Relaxed structures from a DFT study of N2 adsorbed on Ge(100)-(2×1), with one Cl on each dimer atom

They can include metastable forms and reference structures, such as a clean host or a free molecule. Learned potentials proposed many of the starting structures, and made any amorphous part.

A slab (Cl8Ge56H16N2), relaxed in r2SCAN+rVV10 with the first 32 atoms held:
82
Lattice="11.3135 0 0 0 11.3135 0 0 0 28" pbc="T T F"
H 3.676 0.848 5.005
H 9.331 0.846 5
H 4.809 1.98 5.005
H 10.467 1.982 5
H 0.846 3.675 5
H 6.505 3.676 5.005
H 1.982 4.811 5
H 7.637 4.809 5.005
H 3.675 6.503 5
H 9.333 6.505 5.005
H 4.811 7.639 5
H 10.465 7.637 5.005
H 0.848 9.333 5.005
H 6.503 9.331 5
H 1.98 10.465 5.005
H 7.639 10.467 5
Ge 2.828 0 5.937
Ge 8.485 0 5.937
Ge 0 2.828 5.937
Ge 5.657 2.828 5.937
Ge 2.828 5.657 5.937
Ge 8.485 5.657 5.937
Ge 0 8.485 5.937
Ge 5.657 8.485 5.937
Ge 1.414 1.414 7.351
Ge 7.071 1.414 7.351
Ge 4.243 4.243 7.351
Ge 9.899 4.243 7.351
Ge 1.414 7.071 7.351
Ge 7.071 7.071 7.351
Ge 4.243 9.899 7.351
Ge 9.899 9.899 7.351
Ge 11.294 0.019 8.757
Ge 2.809 2.848 8.757
Ge 8.505 2.809 8.757
Ge 0.019 5.638 8.757
Ge 5.638 5.676 8.758
Ge 2.848 8.466 8.757
Ge 8.466 8.504 8.758
Ge 5.676 11.294 8.757
Ge 4.242 1.414 10.093
Ge 7.071 4.242 10.093
Ge 9.899 7.071 10.093
Ge 1.414 9.899 10.093
Ge 9.899 1.414 10.242
Ge 1.414 4.242 10.242
Ge 4.243 7.071 10.242
Ge 7.071 9.899 10.243
Ge 2.828 0 11.467
Ge 5.657 2.828 11.466
Ge 8.485 5.657 11.467
Ge 0 8.485 11.467
Ge 8.485 0 11.697
Ge 0 2.828 11.696
Ge 2.828 5.657 11.695
Ge 5.657 8.485 11.696
Ge 1.477 1.351 13.008
Ge 7.008 1.477 13.009
Ge 4.306 4.179 13.007
Ge 9.836 4.305 13.009
Ge 7.134 7.008 13.009
Ge 1.351 7.134 13.007
Ge 9.962 9.836 13.009
Ge 4.18 9.962 13.008
Ge 5.134 0.523 14.262
Ge 3.35 2.306 14.261
Ge 7.962 3.351 14.262
Ge 6.178 5.134 14.261
Ge 10.792 6.179 14.261
Ge 9.008 7.962 14.262
Ge 2.306 9.007 14.261
Ge 0.523 10.791 14.262
Cl 5.653 0.002 16.283
Cl 2.827 2.833 16.279
Cl 8.483 2.832 16.283
Cl 0.005 5.655 16.279
Cl 5.652 5.658 16.279
Cl 2.83 8.48 16.279
Cl 8.487 8.481 16.283
Cl 0.004 11.311 16.283
N 2.435 5.261 18.769
N 3.207 6.034 18.762

A slab (Cl8Ge56H16N2), relaxed in r2SCAN+rVV10 with the first 32 atoms held:
82
Lattice="11.3135 0 0 0 11.3135 0 0 0 28" pbc="T T F"
H 3.676 0.848 5.005
H 9.331 0.846 5
H 4.809 1.98 5.005
H 10.467 1.982 5
H 0.846 3.675 5
H 6.505 3.676 5.005
H 1.982 4.811 5
H 7.637 4.809 5.005
H 3.675 6.503 5
H 9.333 6.505 5.005
H 4.811 7.639 5
H 10.465 7.637 5.005
H 0.848 9.333 5.005
H 6.503 9.331 5
H 1.98 10.465 5.005
H 7.639 10.467 5
Ge 2.828 0 5.937
Ge 8.485 0 5.937
Ge 0 2.828 5.937
Ge 5.657 2.828 5.937
Ge 2.828 5.657 5.937
Ge 8.485 5.657 5.937
Ge 0 8.485 5.937
Ge 5.657 8.485 5.937
Ge 1.414 1.414 7.351
Ge 7.071 1.414 7.351
Ge 4.243 4.243 7.351
Ge 9.899 4.243 7.351
Ge 1.414 7.071 7.351
Ge 7.071 7.071 7.351
Ge 4.243 9.899 7.351
Ge 9.899 9.899 7.351
Ge 11.294 0.019 8.757
Ge 2.809 2.848 8.757
Ge 8.504 2.809 8.757
Ge 0.019 5.637 8.757
Ge 5.638 5.676 8.758
Ge 2.848 8.466 8.757
Ge 8.466 8.504 8.758
Ge 5.676 11.294 8.757
Ge 4.242 1.414 10.093
Ge 7.071 4.242 10.093
Ge 9.899 7.071 10.093
Ge 1.414 9.899 10.093
Ge 9.899 1.414 10.242
Ge 1.414 4.242 10.242
Ge 4.242 7.071 10.242
Ge 7.071 9.899 10.242
Ge 2.828 0 11.467
Ge 5.657 2.828 11.467
Ge 8.485 5.656 11.467
Ge 0 8.485 11.466
Ge 8.485 0 11.696
Ge 0 2.828 11.696
Ge 2.829 5.656 11.696
Ge 5.657 8.485 11.696
Ge 1.477 1.351 13.009
Ge 7.008 1.477 13.009
Ge 4.306 4.179 13.009
Ge 9.836 4.305 13.009
Ge 7.133 7.008 13.008
Ge 1.351 7.134 13.008
Ge 9.962 9.836 13.007
Ge 4.18 9.962 13.008
Ge 5.135 0.522 14.262
Ge 3.351 2.306 14.262
Ge 7.963 3.351 14.262
Ge 6.179 5.135 14.262
Ge 10.791 6.18 14.26
Ge 9.008 7.963 14.26
Ge 2.306 9.008 14.26
Ge 0.522 10.79 14.26
Cl 2.828 2.827 16.282
Cl 8.485 2.829 16.282
Cl 5.658 5.658 16.282
Cl 11.309 5.668 16.284
Cl 2.818 8.489 16.283
Cl 8.496 8.481 16.283
Cl 0.003 11.303 16.283
Cl 5.656 11.312 16.281
N 0.383 8.107 18.917
N 10.915 8.871 18.919

A slab (Cl8Ge56H16N2), relaxed in r2SCAN+rVV10 with the first 32 atoms held:
82
Lattice="11.3135 0 0 0 11.3135 0 0 0 28" pbc="T T F"
H 3.676 0.848 5.005
H 9.331 0.846 5
H 4.809 1.98 5.005
H 10.467 1.982 5
H 0.846 3.675 5
H 6.505 3.676 5.005
H 1.982 4.811 5
H 7.637 4.809 5.005
H 3.675 6.503 5
H 9.333 6.505 5.005
H 4.811 7.639 5
H 10.465 7.637 5.005
H 0.848 9.333 5.005
H 6.503 9.331 5
H 1.98 10.465 5.005
H 7.639 10.467 5
Ge 2.828 0 5.937
Ge 8.485 0 5.937
Ge 0 2.828 5.937
Ge 5.657 2.828 5.937
Ge 2.828 5.657 5.937
Ge 8.485 5.657 5.937
Ge 0 8.485 5.937
Ge 5.657 8.485 5.937
Ge 1.414 1.414 7.351
Ge 7.071 1.414 7.351
Ge 4.243 4.243 7.351
Ge 9.899 4.243 7.351
Ge 1.414 7.071 7.351
Ge 7.071 7.071 7.351
Ge 4.243 9.899 7.351
Ge 9.899 9.899 7.351
Ge 11.294 0.019 8.757
Ge 2.81 2.848 8.757
Ge 8.504 2.809 8.757
Ge 0.02 5.637 8.757
Ge 5.638 5.676 8.757
Ge 2.848 8.465 8.757
Ge 8.466 8.505 8.757
Ge 5.676 11.294 8.757
Ge 4.243 1.414 10.093
Ge 7.071 4.242 10.093
Ge 9.9 7.071 10.092
Ge 1.414 9.899 10.091
Ge 9.899 1.414 10.242
Ge 1.415 4.242 10.242
Ge 4.243 7.07 10.242
Ge 7.071 9.9 10.242
Ge 2.828 -0.001 11.464
Ge 5.657 2.828 11.469
Ge 8.486 5.657 11.465
Ge 0 8.485 11.466
Ge 8.485 0 11.696
Ge 0.001 2.828 11.695
Ge 2.83 5.655 11.696
Ge 5.657 8.485 11.695
Ge 1.478 1.35 13.006
Ge 7.008 1.477 13.011
Ge 4.306 4.179 13.011
Ge 9.837 4.306 13.005
Ge 7.135 7.008 13.006
Ge 1.352 7.133 13.006
Ge 9.963 9.836 13.007
Ge 4.179 9.963 13.005
Ge 5.135 0.519 14.263
Ge 3.35 2.304 14.262
Ge 7.967 3.35 14.263
Ge 6.181 5.135 14.262
Ge 10.792 6.178 14.259
Ge 9.008 7.962 14.259
Ge 2.306 9.007 14.259
Ge 0.523 10.791 14.26
Cl 2.803 2.829 16.276
Cl 8.515 2.829 16.275
Cl 0 5.662 16.28
Cl 5.656 5.678 16.276
Cl 2.824 8.486 16.28
Cl 8.489 8.48 16.281
Cl 0.003 11.307 16.281
Cl 5.658 11.283 16.274
N 5.62 2.863 18.41
N 5.385 3.146 19.439
